crystal, system, functional, remark, reaction energy relative to the gas-phase molecule and the pristine glass (negative = exothermic) [eV]
amorphous SiOCN containing 11 atomic percent hydrogen (modeled as Si40O40N18C10H14), "reaction Si-O + CH3OH → Si-OCH3 + H-O of one molecule with one Si-O bond, for one 1.63 Å Si–O bond chosen for its low-energy transition state, attacked Si coordinated by 4 O, leaving O by 2 Si, Si–O–Si angle 156°", PBE0-D3(BJ) on r2SCAN+rVV10 geometries, the same calculation in r2SCAN+rVV10 missed its lab check on reaction energies; the glass is a bond-switching model, -0.83